Simulation summary

TlHF2 [R-3m] was studied in N12 (remark: without LO-TO splitting), where its highest zone-center phonon equals 1233 cm-1.
Gd2Mn2O7 [C2/m] was studied in CHGNet 0.3.0 (machine-learned potential) (remark: doubtful: it relaxed to a cell whose proportions differ from the given one's by over 8%; without LO-TO splitting), where its highest zone-center phonon equals 621 cm-1.
Within EAM (force field), ZrPdAl [Imma] (remark: without LO-TO splitting) is found to have a highest zone-center phonon of 383 cm-1.
Within PET-OMat-S (machine-learned potential), ZrP [P6_3/mmc] (remark: without LO-TO splitting) is found to have a highest zone-center phonon of 341 cm-1.
Ti2PtNiCu2Al2 [P-4m2] was studied in DFT-PBEsol (remark: without LO-TO splitting), where its highest zone-center phonon equals 330 cm-1.
C4H5BrN2O [P-1] was studied in PET-MAD-S 1.6+D3(BJ) (machine-learned potential) (remark: without LO-TO splitting), where its highest zone-center phonon equals 3594 cm-1.
LaY3Ag2 [P4/mmm] was studied in SevenNet-l3i5 (machine-learned potential) (remark: without LO-TO splitting), where its highest zone-center phonon equals 125 cm-1.
Within PET-OMat-S (machine-learned potential), Cu2Cd2PSb [R3m] (remark: without LO-TO splitting) is found to have a highest zone-center phonon of 251 cm-1.